compound & space group & system & theory & longest O–neighbour distance in the first coordination sphere [Å] & mean transverse strain ε$_{trans}$ [%] \\
\hline
orthorhombic IrO$_4$Pt & No. 65 & under uniaxial strain of +2% in the [100] direction & DFT-PBE & 2.035 & -0.353 \\